At the LDA on r2SCAN+rVV10 geometries level, a free-standing (-111) film of 5 cation layers cut from monoclinic (P21/c) Hf0.5Zr0.5O2 (Hf and Zr in alternate planes, with 4 HF taken up on each face per 44 Å² cell) (remark: not checked against measurements; sensitive to the arrangement of H) shows an absolute electrostatic potential energy difference between the vacuum regions on either side of the slab of 0.03 eV.
According to r2SCAN on r2SCAN+rVV10 geometries, free-standing GeO$_{2}$(110) (α-PbO$_{2}$-type parent phase, Pbcn, No. 60, thickness of 4 cation layers) (indexed on a 4.3 × 5.3 × 4.8 Å cell, with 3 H2O taken up on each face per 33 Å² cell) (remark: not checked against measurements; some molecules are loosely bound and turn easily; sensitive to the arrangement of H) has an absolute electrostatic potential energy difference between the vacuum regions on either side of the slab of 0.01 eV.
According to PBEsol on r2SCAN+rVV10 geometries, a Pbcn ZrO$_{2}$ (010) slab in vacuum (6 cation layers) (indexed on a 5.0 × 5.6 × 5.2 Å cell, with 2 H2O taken up on each face per 26 Å² cell) (remark: not checked against measurements; the Pbcn crystal isn't quite a minimum; it may have no barrier to the lower form; sensitive to the arrangement of H; only metastable) has an absolute electrostatic potential energy difference between the vacuum regions on either side of the slab of 0.01 eV.